Calculated properties

Crystal & Case & Theory & Remark & Standard free energy change ΔG° at 25 °C [kJ mol⁻¹] \\
\hline
aqueous conversion of [Ru(SO4)(OH)(H2O)4]⁻ (octahedral, singlet, ligand bound by 1 sulfuryl O) to [Ru(SO4)(OH)(H2O)3]⁻ (octahedral, singlet, ligand bound by 2 sulfuryl O) & balanced by liquid water; ligand, in any protonation state: sulfate & r2SCAN-D4/SMD//B3LYP-D4 with no outer waters & not checked against measurements & 14.2 \\